| crystal | case | method | qB(reacting W, TS) from Bader charge analysis [e] | qB(reacting C, TS) from Bader charge analysis [e] | qB(reacting H, TS) from Bader charge analysis [e] |
|---|---|---|---|---|---|
| clean W(110) | reaction MoO2(acac)2 → C10H13MoO6* + H* (by C-H scission; MoO2(acac)2 = bis(acetylacetonato)dioxomolybdenum) at a full inhibitor layer of acetylacetone (enol) (bound by Hacac → C5H7O2* + ½ H2; 2.7 per nm²), less one molecule per cell,, lateral cell area: 1.48 nm² | r²SCAN+rVV10 | 0.24 | -0.15 | -0.17 |